Computed values

compound, symmetry, functional, remark, ΔE_mix vs. C2/m SrCaAg and C2/m SrCaMg [meV/atom]
Sr4Ca4Mg3Ag, P1, DFT-PBEsol, doubtful: the cell and its end members may not have kept one structure, 13.64